The etch step (*Si)3SiBr + MeOH(g) → (*Si)3Si(OCH3) + HBr(g) (MeOH replacing Br) on Si(111) surface with each topmost Si atom bonded to one Br atom (A_cell = 1.15 nm²) was studied in r2SCAN+rVV10, where its ZPE(TS) − ZPE(adsorbed reactant) equals 0.03 eV, its zero-point energy difference, transition state minus isolated reactants equals 0.05 eV, its ZPE correction to E_ads (before reaction) equals 0.02 eV and its ΔE_ZPE (separated reactants → separated products) equals -0.10 eV.
A Bi-for-Al substitution in cubic ordered In₀.₇₅Al₀.₂₅As in P-43m, #215 (an ordered alloy) was studied in r2SCAN+rVV10 with HSE06 band edges, where its zero-phonon line for hole capture in charge state 0 equals 0.65 eV, its dFC (hole capture, initial charge state 0) equals 0.10 eV and its emission linewidth at 300 K for hole capture by the 0 charge state equals 0.17 eV.